Calculations on ordered W₀.₈Mo₀.₂C in #187 with PBEsol yield a DOS within ~0.2 eV of E_F of 0.158 states/eV per atom, a G_H of 289.5 GPa, a Hill Young's modulus E_H of 700.3 GPa, an elastic stiffness c11 of 721.8 GPa, an elastic stiffness c12 of 237.2 GPa and an elastic stiffness c13 of 186.9 GPa.

With OFR2, we obtain for AgGe in #63 a DOS within ~0.2 eV of E_F of 0.354 states/eV per atom.

Calculations on Ta₃HfC₄ in #47 (lattice fixed to that of Ta₃TiC₄) with SOGGA yield a DOS within ~0.2 eV of E_F of 0.302 states/eV per atom.

Calculations on Mo₂Si₂C in #194 (lattice fixed to that of Mo₂Ga₂C) with BEEF-vdW yield a DOS within ~0.2 eV of E_F of 0.619 states/eV per atom.

With rVV10, we obtain for TaWS3Te in P3m1 (+2% uniaxial strain along [1-100]) a DOS within ~0.2 eV of E_F of 0.478 states/eV per atom, a strain energy E_s of 4.300 meV per atom and an applied uniaxial stress (σ > 0 for tension) of 3.187 GPa.

Calculations on ScNiCu in #63 with N12 yield a DOS within ~0.2 eV of E_F of 0.718 states/eV per atom.

With LDA, we obtain for HfZrAg in #107 a DOS within ~0.2 eV of E_F of 0.544 states/eV per atom and an average Fermi velocity of 4.468 10⁵ m/s.

Calculations on TiRh₂Ga in #139 with WC yield a DOS within ~0.2 eV of E_F of 0.315 states/eV per atom and an average Fermi velocity of 5.583 10⁵ m/s.

With PBEsol, we obtain for Al₄N₃P in #25 a DOS within ~0.2 eV of E_F of 0.095 states/eV per atom, a G_H of 79.95 GPa, a Hill Young's modulus E_H of 204.3 GPa, a Poisson's ratio (Voigt–Reuss–Hill average) of 0.277, an estimated Vickers hardness (empirical correlation) of 12.07 GPa and a polycrystalline longitudinal elastic wave velocity v_l of 9.242 km/s.

Calculations on Si₅C in #156 ((0001) plane strained biaxially by +1.6%) with r²SCAN yield a DOS within ~0.2 eV of E_F of 0.041 states/eV per atom, a strain energy E_s of 5.810 meV per atom and a mean in-plane stress σ_∥ (positive = tensile) of 3.462 GPa.

With vdW-DF3-opt2, we obtain for Zr2B in R-3m a DOS within ~0.2 eV of E_F of 0.611 states/eV per atom.

Calculations on ordered Hf₀.₅Zr₀.₅Rh₃ in #123 (lattice fixed to that of HfNbRh₆) with HSE06 yield a DOS within ~0.2 eV of E_F of 0.531 states/eV per atom.

Calculations on CuPtAg4 in C2/m with LDA yield a DOS within ~0.2 eV of E_F of 0.321 states/eV per atom, a G_H of 43.47 GPa, a Hill Young's modulus E_H of 120.0 GPa, a Poisson's ratio (Voigt–Reuss–Hill average) of 0.380, a polycrystalline longitudinal elastic wave velocity v_l of 4.208 km/s and a transverse sound velocity v_t of the polycrystalline aggregate of 1.853 km/s.

Calculations on Ti₃W₅ in #119 with r2SCAN+SOC yield a DOS within ~0.2 eV of E_F of 1.027 states/eV per atom.

Calculations on HfTi₂N in #65 with LDA yield a DOS within ~0.2 eV of E_F of 0.422 states/eV per atom and an average Fermi velocity of 3.827 10⁵ m/s.

With r²SCAN, we obtain for Zr₃In₂Al in #123 a DOS within ~0.2 eV of E_F of 0.636 states/eV per atom, a direction-averaged ω_p of 4.614 eV, an intraband plasma energy for polarisation parallel to the basal plane of 5.295 eV, an ω_p ∥ c of 2.794 eV, an orientationally averaged ρλ figure of merit of 13.03 10⁻¹⁶ Ω m² and a ρ_0λ within the basal plane of 9.805 10⁻¹⁶ Ω m².

With PBEsol, we obtain for ordered Mo₀.₅W₀.₅Al₂ in #65 a DOS within ~0.2 eV of E_F of 0.857 states/eV per atom.

With vdW-DF-cx, we obtain for MoNb3C2N2 in P3m1 a DOS within ~0.2 eV of E_F of 0.309 states/eV per atom.

With PBEsol, we obtain for D022 NbPd3 in I4/mmm (+3.6% shear strain between [110] and [001]) a DOS within ~0.2 eV of E_F of 0.465 states/eV per atom, an average Fermi velocity of 4.574 10⁵ m/s, a strain energy E_s of 7.417 meV per atom and a shear component of the stress tensor of 4.420 GPa.

Calculations on A15 Nb₃Ge with PBEsol yield a DOS within ~0.2 eV of E_F of 1.410 states/eV per atom.

With HSE03+SOC, we obtain for HfRh in #51 a DOS within ~0.2 eV of E_F of 0.621 states/eV per atom and an average Fermi velocity of 5.274 10⁵ m/s.

Calculations on MoAs2 in C2/m (+1.6% biaxial strain in the (001) plane, other dimensions held) with SCAN+rVV10 yield a DOS within ~0.2 eV of E_F of 0.365 states/eV per atom.

Calculations on Ir₅Ni in #123 ((110) plane strained biaxially by +2%) with HSE12 yield a DOS within ~0.2 eV of E_F of 0.610 states/eV per atom, a strain energy E_s of 21.24 meV per atom and a mean in-plane stress σ_∥ (positive = tensile) of 12.07 GPa.

Calculations on ordered Hf₁.₅Zr₀.₅Sn in #115 ((001) plane strained biaxially by -1.5%) with WC yield a DOS within ~0.2 eV of E_F of 0.676 states/eV per atom.